According to rev-vdW-DF2, Ga2 Ge1 Si2 Te3 (R3m, rhombohedral) has a formation enthalpy of -0.14 eV/atom.
According to DFT-r2SCAN, Ag1 B1 Hf2 O6 (P21/c, monoclinic) has an average volume per atom of 11.2 A^3/atom.